First-principles data

With GGA-PBEsol, we obtain for Si replacing C in MgHf2C (R-3m, no. 166) (1 in 13) a substitution energy of 2.62 eV.